Ag4 As2 Ba1 in P4$_{2}$/mnm, tetragonal by PET-MAD-S 1.6 (machine-learned potential) → lowest optical phonon at the zone centre (negative if imaginary) 52.22 cm⁻¹